Crystal; Space group; Functional; Result
Ca6Cu2Sn7; C2/m, no. 12; r²SCAN; "one-dimensional r.m.s. amplitude of vibration of calcium atoms at 298 K 0.107 Å; one-dimensional r.m.s. amplitude of vibration of copper atoms at 298 K 0.113 Å; one-dimensional r.m.s. amplitude of vibration of tin atoms at 298 K 0.102 Å"
La3VO5(OH)3; P2_1/m, no. 11; r2SCAN+U; "one-dimensional r.m.s. amplitude of vibration of lanthanum atoms at 298 K 0.075 Å; one-dimensional r.m.s. amplitude of vibration of vanadium atoms at 298 K 0.072 Å; one-dimensional r.m.s. amplitude of vibration of oxygen atoms at 298 K 0.102 Å; one-dimensional r.m.s. amplitude of vibration of hydrogen atoms at 298 K 0.195 Å"
Na3Tl3GeI8; R-3m, no. 166; r2SCAN+rVV10; "one-dimensional r.m.s. amplitude of vibration of sodium atoms at 298 K 0.189 Å; one-dimensional r.m.s. amplitude of vibration of thallium atoms at 298 K 0.194 Å; one-dimensional r.m.s. amplitude of vibration of germanium atoms at 298 K 0.164 Å; one-dimensional r.m.s. amplitude of vibration of iodine atoms at 298 K 0.172 Å"
NiSO4; Cmcm; r2SCAN+U; "one-dimensional r.m.s. amplitude of vibration of nickel atoms at 298 K 0.072 Å; one-dimensional r.m.s. amplitude of vibration of sulfur atoms at 298 K 0.063 Å; one-dimensional r.m.s. amplitude of vibration of oxygen atoms at 298 K 0.083 Å"